## 2H-WSe2 (P63/mmc), N on Se's site next to interstitial H, 2H polytype, at the measured lattice, charge 0, C3v symmetry, local vibrational mode: the 2nd highest of 5, a bend or wag of H across its bond to N, 2-fold degenerate
r²SCAN results
share of the mode's kinetic energy (on the defect's H): 0.91
share of the mode's kinetic energy (on the defect's N): 0.09

## CHOH* → COH* + H* on Mo(321)
r2SCAN+rVV10//rev-vdW-DF2 results
remark: the same calculation in rev-vdW-DF2 missed its lab check
activation barrier from the adsorbed reactant: 0.26 eV

## decomposition of adsorbed CCCC to adsorbed CCC and adsorbed atomic carbon on Al-terminated RuAl(100)
harmonic transition-state theory on RPBE//rev-vdW-DF2 results
log10 of the forward rate constant in s⁻¹ (200 °C): -8.1
log10 of the forward rate constant in s⁻¹ (300 °C): -4.4
log10 of the forward rate constant in s⁻¹ (400 °C): -1.8
log10 of the backward rate constant in s⁻¹ (300 °C, per site at unit coverages): 3.8

## hydroxylated m-HfO2(-111) (2.3 terminal OH and 2.3 μ-OH per nm²), band of the symmetric C-H stretch of CH2 bonded to C and Zn (one mode per cell) at the reacting site after the step O-H* + ZnEt2 → O-ZnEt* + C2H6, 1.3 nm² cell
PBEsol results
remark: such values missed their lab check in r2SCAN+rVV10; the product may have lower forms
harmonic wavenumber: 2953 cm-1

## amorphous multicomponent oxide with In, Ga and Zn cations in a mole ratio of 5:1:6, O atom (bonded to 3 In and 1 Ga; 3.36 Å from the defect) at interstitial H (charge +1; as a hydroxyl; nearest metals Zn at 2.4 Å, Zn at 2.4 Å, In at 2.5 Å, Zn at 2.8 Å and In at 2.9 Å)
LAK on r2SCAN geometries results
remark: such values missed their lab check; a learned potential made the glass
quadrupole coupling C_Q of ¹⁷O: 2.16 MHz

## bare Ru(0001), bis(dimethylamino)dimethylsilane adsorbed, 1.01 nm² cell, gas at 10 Pa
transition-state theory on optB88-vdW//r2SCAN+rVV10 results
remark: not checked against measurements
log10 of the equilibrium fractional coverage by the intact molecule, ignoring reactions (250 °C): -0.8

## amorphous multicomponent oxide with In, Ga and Zn cations in a mole ratio of 1:1:2, Zn atom (bonded to 4 O; 3.63 Å from the defect) at an O vacancy holding one H (charge +1; as H on metal; the missing O was bonded to 1 In, 1 Ga and 2 Zn; nearest metals Zn at 1.9 Å, Ga at 1.9 Å, In at 2.2 Å, Zn at 2.4 Å and In at 3.4 Å)
r²SCAN results
remark: such values missed their lab check; a learned potential made the glass
quadrupole coupling C_Q of ⁶⁷Zn: 15.5 MHz
field-gradient asymmetry η: 0.87

## amorphous Ga-Zn oxide (Ga:Zn = 1:5), O atom (bonded to 2 Ga and 2 Zn; 3.24 Å from the defect) at an O vacancy (charge +2; the missing O was bonded to 4 Zn; nearest metals Zn at 2.4 Å, Zn at 2.5 Å, Zn at 2.5 Å, Zn at 2.7 Å and Zn at 3.6 Å)
r²SCAN results
remark: such values missed their lab check; a learned potential made the glass
quadrupole coupling C_Q of ¹⁷O: 3.02 MHz
field-gradient asymmetry η: 0.62

## nickel rhodium arsenide NiRhAs (P4/nmm), r2SCAN structure
PBEsol + Boltzmann transport with a constant relaxation time results
remark: the same calculation in r2SCAN missed its lab check on Hall coefficients for a constant mean free path
ordinary weak-field Hall coefficient at 295 K (negative if electron-like) (field along a): -3.60 ×10⁻¹⁰ m³/C
ordinary weak-field Hall coefficient at 295 K (negative if electron-like) (field along c): 2.10 ×10⁻¹⁰ m³/C
ordinary weak-field Hall coefficient at 295 K (negative if electron-like) (averaged over directions): -1.70 ×10⁻¹⁰ m³/C

## alpha-quartz SiO2, defect pair of an O vacancy and C substituting for Si (VO–CSi), charge +2, atom: C with 3 O at 1.27 to 1.29 Å, part of the defect
r²SCAN results
Bader charge of C (ground state): 2.40 e

## Ruddlesden-Popper Sr4Ti3O10, (001) film at -3% biaxial strain, space group Cmce
r2SCAN+rVV10 results
remark: not checked against measurements; the Ruddlesden-Popper cell can't hold tilts that may lower it
strain energy relative to the stress-free cell: 388.1 meV per formula unit
mean in-plane stress (positive if tensile): -9.6 GPa

## P + Br dissociation channel of the isolated PBr molecule
ωB97M-V//ωB97X-D3(BJ) results
remark: not checked against measurements
bond dissociation energy at 0 K: 2.75 eV

## a free-standing (001) film of 6 cation layers cut from tetragonal (P42/nmc) Hf0.5Zr0.5O2, indexed on a 3.6 × 3.6 × 5.2 Å cell, Hf and Zr in alternate planes, with 4 H2O taken up on each face per 26 Å² cell
LDA on r2SCAN+rVV10 geometries results
remark: not checked against measurements
energy of the crystal that it was cut from relative to the bulk monoclinic (P21/c) phase: 84.5 meV per cation

## Al (Fm-3m), B-N pair (interstitial B and interstitial N), 108-site supercell
RPBE on rescaled r2SCAN geometries results
remark: not checked against measurements; takes r2SCAN's k-mesh correction, which is too large for this functional; only an order of magnitude, with no vibrational entropy
log10 of the equilibrium pairing constant (the pairs' concentration over the product of the lone atoms', all per host atom, in dilute solution at 100 °C): 3.9
log10 of the equilibrium pairing constant (the pairs' concentration over the product of the lone atoms', all per host atom, in dilute solution at 400 °C): 2.7

## β-Ga2O3, Mn substituting for Ga (MnGa), on the Ga site with 6 O neighbours at a mean 2.00 Å, net spin 4 μB at charge 0 and 5 μB at charge -1
HSE06 results
mass-weighted displacement ΔQ between the charge states (0/-1): 2.26 amu^½ Å
largest displacement of an atom between the charge states (0/-1): 0.22 Å

## hydroxylated anatase TiO2(001) with 4.7 terminal OH/nm², reaction O-H* + HfCl4 → O-HfCl3* + HCl (first ligand exchange), 1.28 nm² cell
transition-state theory on rev-vdW-DF2//r2SCAN+rVV10 results
remark: r2SCAN+rVV10 missed its lab check on barriers; a lower path may exist
log10 of the rate of crossing the barrier in s⁻¹ (from the gas at 1 Torr, per free site, 300 °C): 3.9
log10 of the rate of crossing the barrier in s⁻¹ (from the gas at 1 Torr, per free site, 400 °C): 3.3
log10 of the rate constant of crossing the barrier in s⁻¹ (from the adsorbed state, 100 °C): 5.7
log10 of the rate constant of crossing the barrier in s⁻¹ (from the adsorbed state, 200 °C): 7.2
log10 of the rate constant of crossing the barrier in s⁻¹ (from the adsorbed state, 300 °C): 8.2
log10 of the rate constant of crossing the barrier in s⁻¹ (from the adsorbed state, 400 °C): 8.9

## Ta (Im-3m), freestanding 2.98-nm-thick (100)-oriented thin film, 18 atomic layers, 300 K, current along [001]
PBEsol on rescaled r2SCAN geometries results
remark: not checked against measurements
ballistic conductance per width (Fermi level shifted by -0.2 eV): 63.8 G₀/nm
ballistic conductance per width (Fermi level shifted by -0.1 eV): 58.8 G₀/nm
ballistic conductance per width (Fermi level shifted by +0.1 eV): 48.7 G₀/nm
ballistic conductance per width (Fermi level shifted by +0.2 eV): 45.5 G₀/nm

## epitaxial Ta strained to the in-plane lattice of Ir(100), 1 monolayer
r2SCAN+rVV10 results
work function: 5.06 eV
shortest distance from the first layer to substrate Ir: 2.77 Å
Bader charge per atom of the first layer: 0.58 e
magnitude of the top layer's Hirshfeld spin moment per atom: 0.00 μB
top layer's d-band centre relative to the Fermi level: 0.78 eV

## H-terminated 4H-SiC(11-20) (apart from the reaction site), band of the Si-H stretch of SiH bonded to three C (mixed with the Si-H stretch of SiH3 bonded to C; the lower in wavenumber of 2 such; 2 modes per cell) at the reacting site after the step SiH4(g) → SiH3* + H* (at two bonded surface atoms (bare Si and bare C)), 1.1 nm² cell
PBEsol results
remark: not checked against measurements; the product may have lower forms; rough, from few k-points
infrared intensity (per cell, summed over both in-plane directions): 71 km/mol

## Ta(CH3)Cl* → Ta(CH3)* + Cl* on the Al-terminated Al3Ta(110) surface
harmonic transition-state theory on rev-vdW-DF2 results
remark: this method missed its lab check on barriers
log10 of the forward rate constant in s⁻¹ (200 °C): 4.1
log10 of the forward rate constant in s⁻¹ (300 °C): 5.6
log10 of the forward rate constant in s⁻¹ (400 °C): 6.6
log10 of the backward rate constant in s⁻¹ (300 °C, per site at unit coverages): 11.4

## gaseous IrH2Cl⁻, anion of: chlorodihydridoiridium
ωB97M-V//ωB97X-D3(BJ) results
ground-state spin multiplicity: 2

## gas-phase DEA reaction RuH2F + e⁻ → RuHF + H⁻
ωB97M-V//ωB97X-D3(BJ) results
remark: not checked against measurements; a species has a lower, rearranged form; a ground state's spin is unsure
thermochemical threshold energy at 0 K: 1.69 eV

## intermetallic Al3Hf (I4/mmm), Al lattice sites left vacant at random, D022 structure, 6.2 per 100 lattice sites, or 8% of the Al sites
r2SCAN on PBEsol geometries results
rough share of the projected density of states at the Fermi level (on Hf): 78 %
rough share of the projected density of states at the Fermi level (on Al): 22 %

## the gas-phase dissociative electron attachment e⁻ + Rh(NH2)(chd) → Rh(chd) + NH2⁻, chd: 1,3-cyclohexadiene
PBE0-D3(BJ)//ωB97X-D3(BJ) results
remark: not checked against measurements
thermochemical threshold energy at 0 K: 2.96 eV

## isolated neutral S–Ge atom pair, lowest electronic state found
scalar-relativistic r2SCAN results
highest occupied orbital energy (0.2 Å apart): -4.03 eV
highest occupied orbital energy (0.25 Å apart): -3.99 eV
highest occupied orbital energy (0.3 Å apart): -3.70 eV
highest occupied orbital energy (0.35 Å apart): -3.60 eV
highest occupied orbital energy (0.4 Å apart): -3.90 eV
highest occupied orbital energy (0.45 Å apart): -3.51 eV

## gas-phase dissociative ionization e⁻ + Mo(iPrCp)H2 → Mo(iPrCp)H⁺ + H + 2 e⁻
B2GP-PLYP-D3(BJ)//ωB97X-D3(BJ) results
remark: not checked against measurements; a ground state's spin is unsure
thermochemical threshold energy at 0 K: 8.76 eV

## single Au atom on suspended pristine graphene, 6% biaxial tension applied
RPBE on r2SCAN+rVV10 geometries results
remark: not checked against measurements
barrier to pass through the sheet from where it lands: 8.51 eV

## Cu(100), with half a layer of Cl in fourfold hollows (c(2×2)), reaction SiMe3(NMe2) → C5H14NSi* + H* (by C-H scission, with the H going to the surface's Cl; SiMe3(NMe2) = (dimethylamino)trimethylsilane), 1.01 nm² cell
RPBE//r2SCAN+rVV10 results
remark: not checked against measurements
reaction energy (from the separated reactants to the adsorbed products, with the surface annealed): 1.32 eV

## beta-Si3N4 (P63/m), defect pair of P substituting for Si and O substituting for N (PSi–ON), charge +1, spin 1/2, on the N site with 3 Si at a mean 1.73 Å, about Cs symmetry, nucleus: Si with 4 N at 1.71 to 1.79 Å, 2.76 Å from the atom with the most spin, mean of 2 alike
DD-PBE0 on HSE06 geometries results
remark: this charge is never the stable one
net spin on the atom (in its Voronoi cell): 0.002 electrons

## vacant O site in amorphous Ga–Zn oxide (Ga:Zn = 5:1), mean over sites, Fermi level at the conduction band minimum, against ½O2
HISS results
remark: a learned potential made the glass; not checked against measurements
formation energy (charge +2): 5.91 eV
formation energy (charge 0): 4.17 eV

## otherwise uncovered silicon (001) surface with 2×1 periodicity, reaction SiHCl* → SiCl* + H* (decomposition of an adsorbed fragment; the group's H moves to a surface Si atom that is bonded to its site) bridging neighbouring atoms of two dimers in one row (Si and Si), 2.36 nm² cell
r2SCAN+rVV10 results
remark: this method missed its lab check on barriers; a spin crossing wasn't calculated; a state with two lone dangling bonds may have a lower, spin-polarized form
activation barrier: 0.88 eV

## gas-phase bond cleavage in MnO3⁻ yielding MnO2 + O⁻
ωB97M-V//ωB97X-D3(BJ) results
remark: not checked against measurements; unsure, as CCSD(T) disagrees; the double hybrid and the other functionals disagree
dissociation energy at 0 K: 5.81 eV